Simulation summary

HfSc2Y [C2/m] by r2SCAN -> magnetic moment 0.00 μB per atom